r²SCAN predicts that Rb2CeBr4Cl2 (C2/m) has a r2SCAN E_g w/o SOC of 1.45 eV.

r²SCAN+U gives GaVMoO6 (P42nm) an antiferromagnetic ordering temperature of 25 K, a magnetic transition temperature from mean-field theory (MFT) of 51 K, a paramagnetic Curie–Weiss temperature of 44 K, an energy width of the spin-wave spectrum of 55 meV, a maximum spin wave speed c_max of 2.2 km s⁻¹ and a velocity of the slowest spin waves of 0.79 km s⁻¹.